Computed values

We ran r2SCAN on rhombohedral Ba2SbTaO6 (R-3) (P = 6 GPa) and found that its electron effective mass m* is 0.48 m0.

When orthorhombic ScSiNO2 (Imma) is calculated with r2SCAN, the electron effective mass m* is 0.87 m0.

When rhombohedral SrLu2HfO6 (R-3) (at the lattice parameters of SrLa2HfO6) is calculated with r2SCAN, the electron effective mass m* is 0.45 m0.

We ran r2SCAN on trigonal PbHgSeTe (P3m1) (remark: doubtful: the gap is so narrow that the bands may be inverted) and found that its electron effective mass m* is 0.16 m0.

We ran vdW-DF-cx on monoclinic gallium(III) arsenate (P2_1/c) and found that its electron effective mass m* is 0.24 m0.

We ran optB88-vdW on SrMoS4 (I41/amd) and found that its electron effective mass m* is 0.51 m0.

When monoclinic Pb2Cd4Se3Te3 (Cm) (P = 3 GPa) is calculated with HSE06, the electron effective mass m* is 0.43 m0.

When B2 magnesium monoxide is calculated with r2SCAN, the electron effective mass m* is 0.31 m0.

We ran rVV10 on monoclinic C10H8N2 (P2_1/c) (+3% strain applied along the [001] axis) and found that its electron effective mass m* is 4.45 m0.

When monoclinic Sb6S4Se2Te3 (Cm) is calculated with rev-vdW-DF2 (remark: doubtful: the gap is so narrow that the bands may be inverted), the electron effective mass m* is 0.32 m0.

When SrMoO4 (I41/amd) is calculated with r2SCAN (remark: doubtful: two programs disagree under PBEsol), the electron effective mass m* is 1.22 m0.

When triclinic C38H52N2Se2 (P-1) is calculated with rVV10, the electron effective mass m* is 1.67 m0.

When rhombohedral Cu3AgAl4O8 (R-3m) is calculated with r2SCAN, the electron effective mass m* is 0.67 m0.

We ran r2SCAN on tetragonal Li10Zn4O9 (P4_2/nmc) and found that its electron effective mass m* is 0.53 m0.

When monoclinic BiAsSe3 (P2_1/m) is calculated with r2SCAN, the electron effective mass m* is 0.17 m0.

When MoS3 (Pnma) is calculated with rev-vdW-DF2, the electron effective mass m* is 1.08 m0.

We ran r2SCAN on Ca2Cu2Cr2TeS5 (Pm) (remark: doubtful) and found that its electron effective mass m* is 0.82 m0.

When C18H10Cl2N2 (P21/c) is calculated with HISS (remark: doubtful), the electron effective mass m* is 3.03 m0.

We ran AM05 on Li4OBr2 (I4/mmm) (-1% biaxial strain in the (110) plane) and found that its electron effective mass m* is 0.42 m0.

We ran HSE06 on triclinic KB3S5 (P1) and found that its electron effective mass m* is 1.08 m0.

When monoclinic Sr2Bi2O2Se3 (C2/m) (+3% (001) biaxial strain, out-of-plane dimension fixed) is calculated with r2SCAN (remark: doubtful), the electron effective mass m* is 0.33 m0.

We ran mBJ on BaMn2F6 (P-31m) (on the lattice of SrMn2F6) (remark: doubtful) and found that its electron effective mass m* is 7.67 m0.

When unstrained ZnTe (phase not stated) is measured, the electron mass is 0.124 m_e (1.5 K, polaron mass). When hexagonal zinc telluride (P6_3mc) (+2% [11-20] uniaxial strain, lateral dimensions fixed) is calculated with HSE12s, the electron effective mass m* is 0.12 m0.

When tetragonal Zn3Se2Te (I-4m2) (+2% strain applied along the [100] axis) is calculated with PBEsol, the electron effective mass m* is 0.08 m0.

When monoclinic Pb3ZrTiSnO9 (Cm) ((010) biaxial strain, ε = -0.5%) is calculated with AM05, the electron effective mass m* is 0.35 m0.

We ran GLLB-SC on Cs2AgBiCl6 double perovskite (Fm-3m) (-2.25% biaxial strain in the (001) plane) and found that its electron effective mass m* is 0.37 m0.

We ran r2SCAN on a sheet of Sn3S4Se2 (in-plane strain: +3%, biaxial) (remark: doubtful) and found that its electron effective mass m* is 0.38 m0.

We ran LDA on monoclinic C5FeO5 (C2/c) ((001) biaxial strain, ε = -2%) (remark: doubtful) and found that its electron effective mass m* is 5.23 m0.

We ran PBEsol+D3 on orthorhombic carbon bisulfide (Pbcn) (remark: doubtful) and found that its electron effective mass m* is 1.70 m0.

We ran PBEsol on triclinic Ca4TiN4 (P-1) (-2% strain applied along the [001] axis) and found that its electron effective mass m* is 0.51 m0.

When monoclinic In6Al3GaP10 (Pm) (-4.5% (100) biaxial strain, out-of-plane dimension fixed) is calculated with HSE06, the electron effective mass m* is 0.36 m0.

We ran r2SCAN on tetragonal Pb3SiO5 (I4/mcm) and found that its electron effective mass m* is 0.59 m0.